First-principles data

- Sc4NiMg3 [Im-3m]: BEEF-vdW transverse speed of sound in a polycrystal 3.238 km/s, elastic Debye temperature 388.1 K
- CuYAs [P63/mmc]: HSE06 density of states within about 0.2 eV of the Fermi level 0.447 states/eV per atom
- HgWO4 (mercuric tungstate) [I41/a]: PBEsol static dielectric constant 19
- Sc3GaO6 [P-3m1], on the lattice of Sc3InO6: PBEsol calculated smallest direct gap 2.124 eV